DFT results

transition state 2 of the aqueous-phase Zr(OH)3-OZr(OH)3 + HBr reaction (Zr–O scission, cluster model of ZrO2), 3 further explicit waters, etchant at 1 mol/L, its parts already together, a path on which the metal first binds the new group; at this point: Zr-O breaks
functional: B3LYP-D4/C-PCM
Zr-O distance (bond to the leaving group): 3.204 Å
magnitude of the imaginary frequency: 85 cm-1

first transition state for Zr-O bond cleavage by HF with H3O⁺ in the ZrO2 cluster model Zr(OH)2F-OZr(OH)3 in water, 3 further explicit waters, etchant at 1 mol/L, its parts already together, a path on which the metal first binds the new group; at this point: Zr-F forms
functional: B3LYP-D4/C-PCM
Zr-O distance (bond to the leaving group): 2.000 Å
magnitude of the imaginary frequency: 96 cm-1
Zr-F distance (forming bond): 3.009 Å
angle between the forming bond and the bond to the leaving group: 73 degrees